First-principles data

## Be3S2Se2Zn [No. 35], As_S center, site fraction 1/8
r2SCAN+rVV10 results
M_tot per cell: 1 Bohr magnetons
largest atomic spin magnetic moment: 0.254 Bohr magnetons

## ScHf2Zr4Ti [P4/mmm], neutral Sc-on-Hf antisite (next to 4 Ti and 8 Zr), 32-atom cell
PBEsol results
average DOS within approximately ±0.4 eV of the Fermi level: 1.424 states/eV per atom

## NTaW(1 0 0) [No. 129], 4.6 Å thick
HSE12s results
electron work function: 4.2 eV

## CMo5N7Nb3 [No. 6], neutral Nb_Mo center (site 1 of 5), 32-atom supercell
r2SCAN+SOC results
average DOS within approximately ±0.4 eV of the Fermi level: 0.277 states/eV per atom

## Fe2O4Y [No. 12]
mBEEF results
largest atomic spin magnetic moment: 3.810 Bohr magnetons

## CsCl-type LuCd [Pm-3m], (110) surface, 7.7 Å film
r²SCAN results
surface energy per unit area: 1.1 J m⁻²

## Hf3Mn4Ta [No. 123]
PBEsol results
volume: 15 Å³ per atom

## CuGaO4Sn2 [No. 12]
LDA results
calculated bandgap: 1.2 eV